With DFT-HSE06, we obtain for orthorhombic InPd$_3$ (space group Fmmm) a calculated energy gap of 0.00 eV.
Calculations on tantalum substituting for scandium in tetragonal Ga$_5$RuSc (space group P4/mmm) (1 in 4) with r2SCAN+SOC yield a substitution energy E$_{sub}$ of 1.98 eV.
With DFT-PBEsol, we obtain for TiNiCuAl (space group Imm2) an electronic density of states near the Fermi level (within about 0.4 eV) of 0.519 states/eV per atom, a VRH shear modulus G of 67.37 GPa, an E$_{VRH}$ of 178.0 GPa, a Hill-averaged Poisson ratio of 0.321, a v$_L$ (polycrystal) of 6.309 km s⁻¹ and an isotropic aggregate V$_S$ of 3.241 km s⁻¹.
Calculations on tetragonal Fe$_2$NpSi$_2$ (space group I4/mmm) with PBEsol+SOC yield a magnetic moment of 0.42 μB/atom.
Calculations on trigonal Ba$_2$Fe$_3$LaO$_9$ (space group P$\bar{3}$m1) with EV93 yield an electronic density of states near the Fermi level (within about 0.4 eV) of 0.317 states/eV per atom, a spin polarization P close to the Fermi level of -33.40 % and a maximum site-projected spin moment of 3.221 μB.
Calculations on the (110) surface of tetragonal BiGaSn (space group I4mm) (12.2 Å film) with HISS+SOC (remark: doubtful) yield an electronic density of states near the Fermi level (within about 0.2 eV) of 0.388 states/eV per atom.
Calculations on Sn substituting for Pd in TiPd2 (space group I4/mmm) (1 in 18) with r2SCAN+SOC yield an electronic density of states near the Fermi level (within about 0.4 eV) of 0.511 states/eV per atom.
With HISS, we obtain for monoclinic BaCo$_2$O$_3$ (space group P2/m) a mean atomic volume of 14.6 Å³/atom.
With rev-vdW-DF2, we obtain for Ge substituting for Cu in Pt2CuAl (space group P4/mmm) (1 in 8) (remark: doubtful: it includes the strain energy of another functional's geometry) a substitution energy E$_{sub}$ of 0.72 eV.
With DFT-r2SCAN, we obtain for the (10$\bar{1}$1) surface of trigonal La$_2$Sr (space group P$\bar{3}$m1) (12.4 Å film) a vacuum work function of 2.66 eV.
Calculations on a (112̄0)-oriented surface of trigonal rubidium lithium rhodium hydride Rb₂LiRhH₆ (space group No. 164) (11.8 Å thin film) with DFT-r2SCAN yield an electron affinity χ of 1.26 eV.
Calculations on the (100) surface of BaMgGa3 (space group I-4m2) (9.0 Å film) with DFT-r2SCAN yield a surface formation energy of 0.82 J m-2.
With DFT-r2SCAN, we obtain for a neutral scandium-on-cobalt antisite defect (next to 6 Co, 1 Sc and 7 Ti) in orthorhombic Co$_6$ScTi$_5$ (space group Immm) (24-atom cell) a mean outward relaxation of the nearest neighbours around the defect of 0.053 Å and a maximum atomic displacement in the host lattice of 0.123 Å.
Calculations on the (100) surface of Pd3In2Sb (space group Cmcm) (12.2 Å film) with DFT-r2SCAN yield a vacuum work function of 4.35 eV.
Calculations on a neutral Hf vacancy in HfTi2TaN4 (space group Pmm2) (32-atom cell) with mBEEF yield an electronic density of states near the Fermi level (within about 0.4 eV) of 0.311 states/eV per atom.
Calculations on monoclinic Bi$_5$S$_3$SbTe$_6$ (space group Cm) with HISS+SOC (remark: doubtful: the gap is so narrow that the bands may be crossed or inverted) yield a calculated minimum direct band gap of 0.103 eV.
With rev-vdW-DF2, we obtain for the (100) surface of ZrCoSi (space group Pnma) (16.0 Å film) (remark: doubtful: it includes the strain energy of another functional's geometry) a surface formation energy of 2.58 J m-2.
With DFT-PBEsol, we obtain for the (001) surface of orthorhombic CuSi$_4$Zr$_2$ (space group Cmcm) (3.7 Å film) a surface formation energy of 1.75 J m-2.
With GFN1-xTB (tight binding), we obtain for AlGa3PAs2Sb (space group P1) a mean atomic volume of 24.1 Å³/atom.
With DFT-PBEsol, we obtain for gold substituting for aluminum in cubic AlCoMn$_2$ (space group F$\bar{4}$3m) (1 in 8) (remark: doubtful: the moment doesn't fit the electron count, so bands are partly filled on this k-mesh) a net magnetic moment of the simulation cell (spin only) of 14.22 μB and a maximum site-projected spin moment of 2.545 μB.
With DFT-PBEsol, we obtain for the (10-10) surface of AgAlO2 (space group P63/mmc) (7.5 Å film) a surface formation energy of 1.01 J m-2.
Calculations on the neutral oxygen interstitial in tetragonal Au$_{14}$MgMn (space group P4/mmm) (32-atom cell, from the pure elements) with DFT-r2SCAN (remark: doubtful: the cell's symmetry or starting geometry may have kept it from a lower structure) yield an E$_f$ of 1.12 eV.
With DFT-r2SCAN, we obtain for orthorhombic ordered In$_{0.2}$Ga$_{0.8}$Sb (space group Imm2) a mean atomic volume of 30.0 Å³/atom.
Calculations on Mg2CuF8 (space group C2/m) with DFT-HSE06 yield a maximum site-projected spin moment of 0.562 μB and a median of the optical transition energies of 3.273 eV.